Computed values

When the (Ca_Al + Ge_Al) complex in AlN (charge -1, spin 1/2, about C1 symmetry, nucleus: N with 3 Al at 1.86 to 1.87 Å and 1 Ge at 1.97 Å, 1.97 Å from the atom with the most spin) is calculated with HSE06 (remark: this charge is never the stable one), the a_iso(¹⁴N) is 69.9 MHz, the axial part b of the ¹⁴N hyperfine interaction (A∥ = a_iso + 2b) is 7.06 MHz, the ¹⁴N NQCC is 1.22 MHz, the nuclear quadrupole coupling asymmetry η is 0.67, the local spin population from Voronoi analysis is 0.154 electrons and the atomic s spin population ρs (PAW sphere) is 0.023 electrons.
When Al on B's site next to B on N's site in h-BN [P63/mmc] (at the measured lattice, charge -1, spin 1/2, about Cs symmetry, nucleus: N with 2 B at 1.41 Å and 1 Al at 1.77 Å, 3.13 Å from the atom with the most spin, mean of 2 alike) is calculated with PBEsol on HSE06 geometries, the a_iso(¹⁴N) is 4.21 MHz, the axial part b of the ¹⁴N hyperfine interaction (A∥ = a_iso + 2b) is 0.98 MHz, the ¹⁴N NQCC is -1.86 MHz and the local spin population from Voronoi analysis is 0.016 electrons.
When the (B_Ga + Be_i) complex in GaN (charge +1, spin 1/2, about Cs symmetry, nucleus: N with 1 B at 1.64 Å, 1 Be at 1.80 Å and 3 Ga at 2.04 to 2.11 Å, 1.64 Å from the atom with the most spin, mean of 2 alike) is calculated with DD-PBE0 on HSE06 geometries (remark: this charge is never the stable one), the a_iso(¹⁴N) is 16.4 MHz, the axial part b of the ¹⁴N hyperfine interaction (A∥ = a_iso + 2b) is 2.86 MHz, the ¹⁴N NQCC is 1.37 MHz and the local spin population from Voronoi analysis is 0.056 electrons.